Computed values

Ge_Si-N_Si in diamond cubic elemental silicon (charge 0, spin 1/2, about C3v symmetry, nucleus: Ge with 3 Si at 2.37 Å, part of the defect and with the most spin) was studied in DFT-HSE06 (remark: sensitive to the k-mesh; the isotropic part lacks core polarization), where its ⁷³Ge isotropic HF parameter a equals -105 MHz and its b(⁷³Ge) (hyperfine tensor with A∥ = a + 2b) equals -25.0 MHz.